At the r2SCAN+rVV10 level, the ligand transfer O* + CH3COCl → O-CO(CH3)* + Cl*, which hands Cl to a top Hf atom (originally bonded to 6 O) on bare m-HfO2(-111) surface (surface area of 1.31 nm² per cell) shows a length of the new Cl-Hf bond in the product of 2.45 Å and a length of the new C-O bond in the product of 1.31 Å.